Simulation summary

* amorphous In-Ga-Zn oxide (In:Ga:Zn = 1:2:1), Zn atom (neighbours O at 1.93, 1.93 and 2.08 Å; nearest metal Ga at 2.81 Å; 2.14 Å from the defect) at an O vacancy with one H 2.0 Å away (charge 0; as H on metal; the missing O was bonded to 2 Ga and 1 Zn; the metals nearest to the vacant site are Ga at 1.6 Å, Zn at 2.1 Å, Ga at 2.3 Å, Ga at 3.1 Å and Zn at 3.1 Å): HSE06 on r2SCAN geometries (remark: not checked against measurements; a learned potential made the glass; the isotropic part lacks core polarization; this form is never the stable one in HSE06) isotropic ⁶⁷Zn hyperfine coupling constant 226 MHz, principal value of A(⁶⁷Zn) with the smallest magnitude 214 MHz, ⁶⁷Zn hyperfine principal value (intermediate in magnitude) 217 MHz, principal ⁶⁷Zn hyperfine coupling constant of largest magnitude 245 MHz